{"formula": "dimerized Ge(100)-(2×1) surface saturated with one H atom per dimer atom", "case": "HfCl4 adsorbed, lateral cell area: 1.28 nm²", "xc": "r2SCAN+rVV10", "Δμ per cell on adsorption (positive for positive end outward) [e Å]": -0.27, "shift in the adsorption energy due to zero-point vibrations [eV]": 0.01, "harmonic ΔS of adsorption at 250 °C and 1 bar [J/(mol K)]": -161}
{"formula": "α-cristobalite SiO2(101) with 4.9 single silanols per nm²", "case": "tetrakis(ethylmethylamido)hafnium adsorbed, 1.63 nm² cell", "xc": "r2SCAN+rVV10", "Δμ per cell on adsorption (positive for positive end outward) [e Å]": 0.82, "shift in the adsorption energy due to zero-point vibrations [eV]": 0.05, "harmonic ΔS of adsorption at 250 °C and 1 bar [J/(mol K)]": -235}
{"formula": "clean cobalt (0001) surface", "case": "tetraisopropoxohafnium adsorbed, lateral cell area: 1.47 nm²", "xc": "r2SCAN+rVV10", "Δμ per cell on adsorption (positive for positive end outward) [e Å]": 1.03, "adsorption-induced change in work function, ΔW [eV]": -1.26, "shift in the adsorption energy due to zero-point vibrations [eV]": -0.01, "harmonic ΔS of adsorption at 250 °C and 1 bar [J/(mol K)]": -266}
{"formula": "chlorinated monoclinic HfO2(-111), with 2.3 terminal Cl and 6.9 bridging Cl per nm²", "case": "aniline adsorbed, 1.31 nm² cell", "xc": "r2SCAN+rVV10", "remark": "includes the strain of a crowded layer", "Δμ per cell on adsorption (positive for positive end outward) [e Å]": 0.20, "shift in the adsorption energy due to zero-point vibrations [eV]": 0.05, "harmonic ΔS of adsorption at 250 °C and 1 bar [J/(mol K)]": -172}
{"formula": "bare cubic TaN(100), distorted", "case": "tris(acetylacetonato)ruthenium adsorbed, 1.54 nm² cell", "xc": "r2SCAN+rVV10", "remark": "crowded by its periodic images; the adsorbed molecule has a nearly broken bond; the ideal slab's distortion is peculiar to this cell", "Δμ per cell on adsorption (positive for positive end outward) [e Å]": 0.17, "adsorption-induced change in work function, ΔW [eV]": -0.40, "shift in the adsorption energy due to zero-point vibrations [eV]": 0.00, "harmonic ΔS of adsorption at 250 °C and 1 bar [J/(mol K)]": -331}
{"formula": "clean molybdenum (110) surface", "case": "H2 adsorbed on a full inhibitor layer of benzenethiol (bound by PhSH → C6H5S* + ½ H2; 2.0 per nm²), lateral cell area: 1.54 nm²", "xc": "r2SCAN+rVV10", "remark": "includes a rearrangement of the surface", "Δμ per cell on adsorption (positive for positive end outward) [e Å]": 0.02, "adsorption-induced change in work function, ΔW [eV]": -0.03, "shift in the adsorption energy due to zero-point vibrations [eV]": 0.11, "harmonic ΔS of adsorption at 250 °C and 1 bar [J/(mol K)]": -115}
{"formula": "Si(110), with one H on each top Si atom", "case": "tricarbonyl(2,3-dimethylbutadiene)ruthenium adsorbed, 1.25 nm² cell", "xc": "r2SCAN+rVV10", "Δμ per cell on adsorption (positive for positive end outward) [e Å]": 0.01, "shift in the adsorption energy due to zero-point vibrations [eV]": 0.01, "harmonic ΔS of adsorption at 250 °C and 1 bar [J/(mol K)]": -187}
{"formula": "fluorine-terminated TiN(111) with fluorine on every site that the next nitrogen layer would occupy", "case": "MoOCl4 adsorbed, lateral cell area: 0.93 nm²", "xc": "r2SCAN+rVV10", "remark": "includes a rearrangement of the surface", "Δμ per cell on adsorption (positive for positive end outward) [e Å]": -0.60, "adsorption-induced change in work function, ΔW [eV]": 1.15, "shift in the adsorption energy due to zero-point vibrations [eV]": 0.03, "harmonic ΔS of adsorption at 250 °C and 1 bar [J/(mol K)]": -188}